Simulation summary

Crystal  Symmetry  Method  Result
SrMnOSe  P21/m  r²SCAN  Sr RMS displacement per axis at 298 K 0.115 Å; Mn RMS displacement per axis at 298 K 0.116 Å; O RMS displacement per axis at 298 K 0.115 Å; Se RMS displacement per axis at 298 K 0.119 Å
Fe3 Ge2 V2  R3m  r²SCAN  V RMS displacement per axis at 298 K 0.058 Å; Fe RMS displacement per axis at 298 K 0.054 Å; Ge RMS displacement per axis at 298 K 0.059 Å
CrO2F2  P21/c  r2SCAN+rVV10  Cr RMS displacement per axis at 298 K 0.116 Å; O RMS displacement per axis at 298 K 0.153 Å; F RMS displacement per axis at 298 K 0.132 Å
B7 Cr3 I1 O13  F4̄3c  r2SCAN+U  Cr RMS displacement per axis at 298 K 0.071 Å; B RMS displacement per axis at 298 K 0.063 Å; O RMS displacement per axis at 298 K 0.062 Å; I RMS displacement per axis at 298 K 0.081 Å
Sr3Al2As4  C2/c  r2SCAN+rVV10  Sr RMS displacement per axis at 298 K 0.107 Å; Al RMS displacement per axis at 298 K 0.091 Å; As RMS displacement per axis at 298 K 0.092 Å
half-Heusler TiRhSb  F-43m  r²SCAN  Ti RMS displacement per axis at 298 K 0.068 Å; Rh RMS displacement per axis at 298 K 0.067 Å; Sb RMS displacement per axis at 298 K 0.066 Å
aluminum monotelluride  C2/m  r2SCAN+rVV10  Al RMS displacement per axis at 298 K 0.128 Å; Te RMS displacement per axis at 298 K 0.126 Å
Y4TiSi2O9F6  Cmcm  r²SCAN  Y RMS displacement per axis at 298 K 0.067 Å; Ti RMS displacement per axis at 298 K 0.064 Å; Si RMS displacement per axis at 298 K 0.062 Å; O RMS displacement per axis at 298 K 0.078 Å; F RMS displacement per axis at 298 K 0.106 Å
P1 Pr1 S1  Pnma  r²SCAN  Pr RMS displacement per axis at 298 K 0.076 Å; P RMS displacement per axis at 298 K 0.086 Å; S RMS displacement per axis at 298 K 0.080 Å
holmium pentaphosphide  P2₁/m  r²SCAN  Ho RMS displacement per axis at 298 K 0.078 Å; P RMS displacement per axis at 298 K 0.083 Å
CuHgSeCl  Pbam  r²SCAN  Cu RMS displacement per axis at 298 K 0.164 Å; Hg RMS displacement per axis at 298 K 0.162 Å; Se RMS displacement per axis at 298 K 0.132 Å; Cl RMS displacement per axis at 298 K 0.162 Å
Ag1 P2 S6 Y1  P3̄1c  r2SCAN+rVV10  Ag RMS displacement per axis at 298 K 0.291 Å; Y RMS displacement per axis at 298 K 0.116 Å; P RMS displacement per axis at 298 K 0.109 Å; S RMS displacement per axis at 298 K 0.135 Å
Ag2 Ga1 Mn1 Se4  I4̄  r2SCAN+rVV10  Ag RMS displacement per axis at 298 K 0.182 Å; Mn RMS displacement per axis at 298 K 0.139 Å; Ga RMS displacement per axis at 298 K 0.136 Å; Se RMS displacement per axis at 298 K 0.142 Å
Ag1 O8 W2 Y1  C2/m  r²SCAN  Ag RMS displacement per axis at 298 K 0.169 Å; Y RMS displacement per axis at 298 K 0.073 Å; W RMS displacement per axis at 298 K 0.067 Å; O RMS displacement per axis at 298 K 0.090 Å
Mg2HgCdSe4  I-42m  r2SCAN+rVV10  Mg RMS displacement per axis at 298 K 0.133 Å; Hg RMS displacement per axis at 298 K 0.168 Å; Cd RMS displacement per axis at 298 K 0.145 Å; Se RMS displacement per axis at 298 K 0.126 Å
C1 O1 Sc2  R3̄m  r²SCAN  Sc RMS displacement per axis at 298 K 0.059 Å; C RMS displacement per axis at 298 K 0.063 Å; O RMS displacement per axis at 298 K 0.074 Å
B19 MoRh  Pmma  r²SCAN  Mo RMS displacement per axis at 298 K 0.059 Å; Rh RMS displacement per axis at 298 K 0.055 Å
Ca1 Mn2 Sb2  P3̄m1  r2SCAN+rVV10  Ca RMS displacement per axis at 298 K 0.110 Å; Mn RMS displacement per axis at 298 K 0.108 Å; Sb RMS displacement per axis at 298 K 0.098 Å
Al20 Er1 V2  Fd3̄m  r²SCAN  Er RMS displacement per axis at 298 K 0.088 Å; V RMS displacement per axis at 298 K 0.061 Å; Al RMS displacement per axis at 298 K 0.089 Å
Ni1 O4 Sb2  P4₂/mbc  r2SCAN+U  Ni RMS displacement per axis at 298 K 0.090 Å; Sb RMS displacement per axis at 298 K 0.099 Å; O RMS displacement per axis at 298 K 0.113 Å
AgSiP  R3m  r²SCAN  Ag RMS displacement per axis at 298 K 0.189 Å; Si RMS displacement per axis at 298 K 0.091 Å; P RMS displacement per axis at 298 K 0.089 Å
Cu2 Ge1 Mg1 Se4  I4̄2m  r²SCAN  Cu RMS displacement per axis at 298 K 0.136 Å; Mg RMS displacement per axis at 298 K 0.123 Å; Ge RMS displacement per axis at 298 K 0.096 Å; Se RMS displacement per axis at 298 K 0.105 Å
Au1 K5 O2 Te1  P4/mmm  r2SCAN+rVV10  K RMS displacement per axis at 298 K 0.152 Å; Au RMS displacement per axis at 298 K 0.110 Å; O RMS displacement per axis at 298 K 0.123 Å; Te RMS displacement per axis at 298 K 0.130 Å
Ag5 B1 S4  Pmmn  r²SCAN  Ag RMS displacement per axis at 298 K 0.147 Å; B RMS displacement per axis at 298 K 0.103 Å; S RMS displacement per axis at 298 K 0.112 Å
Bi2 O16 Te2 W3  C2/c  r²SCAN  Bi RMS displacement per axis at 298 K 0.092 Å; W RMS displacement per axis at 298 K 0.072 Å; Te RMS displacement per axis at 298 K 0.088 Å; O RMS displacement per axis at 298 K 0.103 Å
Ca1 Co1 Mg14 O16  P4/mmm  r2SCAN+U  Ca RMS displacement per axis at 298 K 0.056 Å; Mg RMS displacement per axis at 298 K 0.066 Å; Co RMS displacement per axis at 298 K 0.061 Å; O RMS displacement per axis at 298 K 0.065 Å
Fe2 Si5 V4  Ibam  r²SCAN  V RMS displacement per axis at 298 K 0.062 Å; Fe RMS displacement per axis at 298 K 0.065 Å; Si RMS displacement per axis at 298 K 0.064 Å
Ba1 Ge3 O9 Sr2  P1̄  r²SCAN  Ba RMS displacement per axis at 298 K 0.108 Å; Sr RMS displacement per axis at 298 K 0.090 Å; Ge RMS displacement per axis at 298 K 0.080 Å; O RMS displacement per axis at 298 K 0.104 Å
La3PdO6  R-3  r²SCAN  La RMS displacement per axis at 298 K 0.071 Å; Pd RMS displacement per axis at 298 K 0.064 Å; O RMS displacement per axis at 298 K 0.087 Å
α-lithium amide  I4̄  r²SCAN  Li RMS displacement per axis at 298 K 0.138 Å; N RMS displacement per axis at 298 K 0.126 Å; H RMS displacement per axis at 298 K 0.234 Å
Al1 Co1 Ga1 O4  P4₁22  r2SCAN+U  Co RMS displacement per axis at 298 K 0.065 Å; Ga RMS displacement per axis at 298 K 0.060 Å; Al RMS displacement per axis at 298 K 0.060 Å; O RMS displacement per axis at 298 K 0.065 Å
ZrFe6Ge6  P6/mmm  r²SCAN  Zr RMS displacement per axis at 298 K 0.065 Å; Fe RMS displacement per axis at 298 K 0.064 Å; Ge RMS displacement per axis at 298 K 0.072 Å